DFT results

At the r²SCAN+rVV10 level, monoclinic C5H5Ag2Cl2NS in #14 shows a bulk-to-shear modulus ratio of 2.76, a compressional wave velocity of 3.28 km s⁻¹, a S-wave velocity VS of 1.62 km s⁻¹, an average sound velocity of 1.82 km s⁻¹, a Debye temperature (ΘD) of 231 K and a minimum lattice contribution to the thermal conductivity of 0.66 W m-1 K-1.
At the r²SCAN level, tetragonal Ga2HfSc in #123 shows an enthalpy of formation of -0.54 eV/atom.
According to r²SCAN, monoclinic SnPt2Rh8 in #12 has a density of states at the Fermi level of 1.26 per eV per atom.
At the r²SCAN+U+rVV10 level, CsSn2VBr8 in P-1 shows an effective mass of holes at an angle of 3° to [1−1−1] of 1.5 m₀, an effective mass of holes at an angle of 26° to [110] of 1.7 m₀ and an effective mass of holes at an angle of 12° to [01−1] of 5.7 m₀.
At the r²SCAN+rVV10 shifted to the HSE06 gap level, monoclinic UH2Br2 in #12 shows a refractive index at 589 nm nearly normal to the ab plane of 2.24, a RI at 589 nm (along b) of 2.49 and a refractive index at 589 nm for light polarized at 7° to a of 2.53.
At the r²SCAN+rVV10 level, tetragonal ZnIn2Te4 (zinc indium telluride) in #121 shows an ab-plane hole mass of 0.45 m₀ and a hole eff. mass (c direction) of 0.53 m₀.
At the r²SCAN level, monoclinic InAu8Ag3 in #10 shows a (ρλ)_max (worst transport axis) of 12.2 ×10⁻¹⁶ Ω m².
At the r²SCAN+rVV10 shifted to the HSE06 gap level, Sr2MgP2 in Ibam shows a calculated offset of the absorption onset above the band gap of 0.06 eV, a direct absorption onset at α = 10 μm⁻¹ of 2.85 eV, an optical absorption coefficient for vertical transitions at a wavelength of 589 nm of 1.5 per μm and an ideal solar cell efficiency η (thickness L = 0.5 μm, direct absorption) of 20.7 %.
At the r²SCAN+rVV10 level, monoclinic CaC (calcium monocarbide) in #12 shows a free-carrier plasma energy without interband screening of 3.24 eV, a smallest principal value of unscreened ħω_p of 1.57 eV, an energy of the lowest-lying plasmon of 2.56 eV, an optical transparency window width ΔE above the plasmon of 0.79 eV, a localized surface plasmon resonance quality factor −ε1/ε2 at 633 nm of 0.46 and an αs (opaque sample) of 49 %.
According to r²SCAN, cubic Ga4Ni in #229 has a color coordinate L* of 89, a CIELAB red-green coordinate a* of -6, a colour coordinate b* of 13 and a CIELAB chroma of 14.
At the r²SCAN+U level, monoclinic TcNiO5 in #15 shows a mean Bader effective charge QB of Ni of 1.46 e, a mean Bader effective charge QB of Tc of 2.62 e and a mean Bader effective charge QB of O of -0.82 e.
According to r²SCAN+rVV10, rhombohedral HgCs4As2 in #166 has an ab-plane hole mass of 1.5 m₀ and a hole eff. mass (c direction) of 1.2 m₀.
According to r²SCAN+rVV10, C15H13Br2CoN5S in P-1 has a size of the S NMR quadrupolar coupling CQ of 37.0 MHz and a position of the highest-frequency peak in the sulfur NQR spectrum of 18.7 MHz.
According to r²SCAN, monoclinic CuBaSi2P3 in #11 has an energy offset between the first and second valence bands of 0.63 eV.
At the r²SCAN+rVV10 level, Ca5Si2As2 in Cmce shows a mean Bader effective charge QB of Ca of 1.39 e, a mean Bader effective charge QB of Si of -1.44 e and a mean Bader effective charge QB of As of -2.02 e.
At the r²SCAN level, Y4RuZn in F-43m shows a total magnetic moment per atom of 0.00 μB/atom.
According to r²SCAN, monoclinic ordered RhSn0.5Ge0.5 in #14 has a free-carrier plasma frequency of 3.82 eV, a Fermi-surface rms average of vF of 4.58 ×10⁵ m/s, a product of electrical resistivity ρ and carrier mean free path λ of 16.9 ×10⁻¹⁶ Ω m², a smallest principal plasma frequency of 2.51 eV, a maximum Drude plasma frequency of 5.07 eV and a ρ × λ (best axis) of 10.4 ×10⁻¹⁶ Ω m².
According to r²SCAN, tetragonal CuPtNb2 in #123 has an atomic volume of 15.6 A^3/atom.
According to r²SCAN, Mg3Ir4Al in P4/mmm has an interband contribution to ε2 at 3 eV of 9.3 and an interband contribution to ε2 at 5 eV of 6.1.
According to r²SCAN+rVV10, trigonal SnTl2As2Se6 in #147 has an electron DOS effective mass of 0.40 m₀, a conduction-band effective DOS at room temperature of 6.3e+18 cm⁻³, an energy separation between the two lowest conduction bands of 1.03 eV, a hole mass of 0.87 m₀, a hole DOS effective mass of 3.6 m₀ and an effective valence band density of states (300 K) of 1.7e+20 cm⁻³.
According to r²SCAN, triclinic ZnKB3O6 in #2 has an energy offset between the first and second valence bands of 0.01 eV.
According to r²SCAN+rVV10, BiSF in Pnma has a me* along b of 0.28 m₀, an electron m* (∥ a) of 0.45 m₀ and an electron effective mass me* along the c direction of 1.5 m₀.
According to r²SCAN, monoclinic PtAgO2 in #12 has an average electron effective mass of 0.58 m₀.
According to r²SCAN+U+rVV10, V6O5F19 in P1 has a C44 of 27.9 GPa, a C55 of 27.2 GPa, a C66 of 36.0 GPa, a C14 of -0.1 GPa, a C15 of -0.2 GPa and a C16 of -16.3 GPa.
At the HSE06 level, monoclinic MnNiAc2O6 in #12 shows a calculated smallest valence-to-conduction band separation at the same k-point of 3.31 eV and a bandgap calculated with spin–orbit coupling (SOC) of 2.37 eV.
At the r²SCAN level, AcScO2Se in P4mm shows a calculated bandgap of 2.98 eV.
At the r²SCAN level, tetragonal Fe5Nb3B2 in #127 shows an atomic volume of 11.5 A^3/atom.
According to r²SCAN+rVV10, tetragonal Zr3Ba4S10 in #139 has an electron DOS effective mass of 0.78 m₀, a conduction-band effective DOS at room temperature of 1.7e+19 cm⁻³, an energy separation between the two lowest conduction bands of 0.01 eV, a hole mass of 1.7 m₀, a hole DOS effective mass of 2.7 m₀ and an effective valence band density of states (300 K) of 1.1e+20 cm⁻³.
According to r²SCAN + SOC, RbLiTlF5 in C2/c has an energy separation of the spin-split valence bands of 0.00 meV, a coefficient α of the SOC-induced valence-band spin splitting of 0.00 eV Å, a conduction-electron spin splitting of 0.00 meV and a spin-splitting coefficient αCB of 0.00 eV Å.
According to r²SCAN+U, trigonal V2CoBaNa2O8 in #147 has an average electron effective mass of 3.00 m₀.
According to r²SCAN, monoclinic RuCsP4O12 in #4 has a total magnetic moment per atom of 0.06 μB/atom.
According to r²SCAN+rVV10, monoclinic AcPbKO3 in #11 has an enthalpy of formation of -2.27 eV/atom.